DFT results

KTl₂(CO₃)Cl (P6₃/mmc) by r2SCAN+rVV10 -> enthalpy of formation -1.50 eV atom⁻¹
Al₂SeS₂ (C2/c) by DFT-HSE06 -> enthalpy of formation -1.07 eV atom⁻¹
NaMgP (P-62m) by r2SCAN+rVV10 -> enthalpy of formation -0.65 eV atom⁻¹
NaNbSe2 (P63/mmc) by optB86b-vdW -> enthalpy of formation -1.05 eV atom⁻¹
MgAl2H8 (Cmmm) by DFT-r2SCAN -> enthalpy of formation -0.10 eV atom⁻¹ [expt.: MgAl2H8 (P-3m1): formation enthalpy = -23.1 kcal/mol]
La₅Cr₃Tc₃O₁₈ (P3) by DFT-r2SCAN -> enthalpy of formation -2.81 eV atom⁻¹
Ca₂ZrSi₆ (P3̄m1) by DFT-r2SCAN -> enthalpy of formation -0.35 eV atom⁻¹
LaIrS3 (Pnma) by DFT-PBE -> enthalpy of formation -1.28 eV atom⁻¹
1212-type TlBa₂PrCu₂O₇ by DFT-r2SCAN -> enthalpy of formation -2.01 eV atom⁻¹
UPd₂Si₂ (I4/mmm) by DFT-r2SCAN -> enthalpy of formation -0.74 eV atom⁻¹
La₂(CN₂)₃ (C2/m) by DFT-PBE -> enthalpy of formation -0.75 eV atom⁻¹ [expt.: La2(CN2)3 (phase not stated): formation enthalpy = -229 kcal/mol (298 K)]
Li₃B₁₃N₁₄ (P2₁) by r2SCANh -> enthalpy of formation -1.27 eV atom⁻¹
LiMgP (P4/nmm) by LAK -> enthalpy of formation -0.85 eV atom⁻¹
MnCoRuP (P4/nmm) by DFT-r2SCAN -> enthalpy of formation -0.33 eV atom⁻¹
RuOCl₂F (P4₂/mnm) by r2SCAN+rVV10 -> enthalpy of formation -1.10 eV atom⁻¹
Li₂MnPt₂ (P1̄) by DFT-r2SCAN -> enthalpy of formation -0.55 eV atom⁻¹
Na₇Fe₂O₆ (P2₁/m) by DFT-r2SCAN -> enthalpy of formation -1.54 eV atom⁻¹
AsO₂Cl₃ (C2/c) by r2SCAN+D4 -> enthalpy of formation -0.61 eV atom⁻¹
BiIrSe (Pca2₁) by r2SCAN+rVV10 -> enthalpy of formation -0.32 eV atom⁻¹
Cs₂GeI₃Cl₃ (R3m) by DFT-HSE06 -> enthalpy of formation -1.18 eV atom⁻¹
Y₄Bi₂Te₃ (P3̄m1) by r2SCAN+rVV10 -> enthalpy of formation -1.35 eV atom⁻¹
NaAuF6 (R-3) by DFT-r2SCAN -> enthalpy of formation -1.63 eV atom⁻¹
PbFe₄O₂F₁₀ (Amm2) by r2SCAN+U -> enthalpy of formation -2.38 eV atom⁻¹
Au3TeBr (R3m) by r2SCAN+D4 -> enthalpy of formation 0.07 eV atom⁻¹
PbGe₂O₆ (P312) by DFT-r2SCAN -> enthalpy of formation -1.27 eV atom⁻¹
KRh₃Te₃ (P31m) by r2SCAN+rVV10 -> enthalpy of formation -0.35 eV atom⁻¹
Rb₂Hg(TeO₃)₂ (R3̄m) by r2SCAN+rVV10 -> enthalpy of formation -1.29 eV atom⁻¹
caesium hexafluoroantimonate (CsSbF₆) (R3̄) by r2SCAN+rVV10 -> enthalpy of formation -2.84 eV atom⁻¹
LiPt2Sn (Fm-3m) by DFT-r2SCAN -> enthalpy of formation -0.61 eV atom⁻¹
ordered Ba₂NbW₀.₅Mo₀.₅O₆ (I4₁/amd) by DFT-r2SCAN -> enthalpy of formation -2.90 eV atom⁻¹
Cs₂NiSbAs (Amm2) by DFT-r2SCAN -> enthalpy of formation -0.50 eV atom⁻¹
LiSc₂Rh₅B₂ (P4/mmm) by DFT-r2SCAN -> enthalpy of formation -0.73 eV atom⁻¹